Computed values

PBE predicts that a neutral C-on-Al antisite (next to 1 C and 3 N) in Al6C3N2 (R-3m) (33-atom cell, from the pure elements) has a formation energy E_f of 5.2 eV.